Computed values

Formula, Symmetry, Case, Method, Remark, Result, expt.
ZrFeSi, Pnma, -, r2SCAN, -, mean atomic volume 15 Å³/atom, -
CoHf2Se6, P-3m1, -, r2SCAN+rVV10, -, volumetric mass density 7.14 g/cm^3; energy relative to the most stable decomposition products 46 meV atom⁻¹; E_coh per atom 4.95 eV/atom, -
B1 zinc monoxide, -, -, AFQMC on cohesion (with the RPA's size correction), -, AFQMC cohesive energy 3.74 eV/atom; fraction of the cohesive energy due to electron correlation 44 %, ZnO (P63mc): cohesive energy 174 kcal/mol
CoInIrS4, Imma, -, r2SCAN+rVV10, -, calculated band gap 0.3 eV, -
Cu4(SO4)Te, P213, -, r2SCAN+rVV10, -, volumetric mass density 5.60 g/cm^3; energy relative to the most stable decomposition products 117 meV atom⁻¹; E_coh per atom 4.01 eV/atom, -
ScMn7Co16Si8, Fm-3m, -, r2SCAN, -, largest atomic magnetic moment 3.16 Bohr magnetons; net magnetization 1.19 T; magnitude of the spin polarization at the Fermi level 100 %; E(lowest non-FM order) − E(FM) 46 meV per magnetic atom, -
MgFe3CuAs4, P-43m, -, r2SCAN, -, bulk modulus B0 66 GPa, -
Li2Pb2S3, C2/m, (20-1) surface, r2SCAN, -, specific surface energy 0.2 J/m^2, -
BiTiOsO6, R3, -, HSE06, -, calculated band gap 1.4 eV, -
Fe2Pt5Al, P4/mmm, -, r2SCAN, the crystal is unstable, negative of the reaction energy (−ΔEr) with solid S 1.19 eV per S atom, -
ScTiTa2B8, Pmmm, -, r2SCAN, -, net magnetic moment μ 0.0 μB per atom, -
germanium(II) telluride, Cmcm, -, r2SCAN+rVV10, -, ΔEf 0.0 eV/atom, GeTe (R3m): formation enthalpy -32.64 kJ/mol (298 K)
wurtzite manganous oxide, -, -, r2SCAN+U, -, bulk modulus B0 117 GPa, "MnO (manganosite, Fm-3m): bulk modulus 149 GPa (single crystal, 298 K, adiabatic)"
Cs3Hg2SnBi, P21/m, -, HSE06, -, calculated Eg (direct) 0.89 eV; calculated electronic band gap Eg with SOC included 0.89 eV, -
Zr4VFe6Al, P-3m1, -, PBEsol, -, largest atomic magnetic moment 1.39 Bohr magnetons; net magnetization 0.00 T; magnitude of the spin polarization at the Fermi level 0.00 %; E(lowest non-FM order) − E(FM) -8 meV per magnetic atom, -
Si2B11P, Cmc21, -, HSE06, -, calculated Eg (direct) 3.45 eV, -
Sn2GeO4, Pbam, -, r2SCAN+rVV10, -, ΔEf -1.6 eV/atom, -
Na6BaI8, Fm-3m, -, HSE06, -, calculated Eg (direct) 4.57 eV, -
LiZn2CoMn2O8, P43212, -, r2SCAN+U, -, bulk modulus B0 173 GPa, -
Pt12(BF4)(PO4)(SO4)10(10-1), P2, -, r2SCAN, -, specific surface energy 0.5 J/m^2, -
WMnCo2, Fm-3m, -, r2SCAN, -, largest atomic magnetic moment 3.52 Bohr magnetons; net magnetization 1.54 T; magnitude of the spin polarization at the Fermi level 34 %; E(lowest non-FM order) − E(FM) 123 meV per magnetic atom, -
Cd3IrO6, Ia-3, -, r2SCAN, -, volumetric mass density 7.86 g/cm^3; energy relative to the most stable decomposition products 52 meV atom⁻¹; E_coh per atom 3.76 eV/atom, -
FeAlGe2, P-3m1, -, r2SCAN, the magnetic order is undecided, largest atomic magnetic moment 2.54 Bohr magnetons; net magnetization 0.06 T; magnitude of the spin polarization at the Fermi level 24 %; E(lowest non-FM order) − E(FM) -24 meV per magnetic atom, -
Cu2PtSi, P21/m, -, r2SCAN, -, ΔEf -0.3 eV/atom, -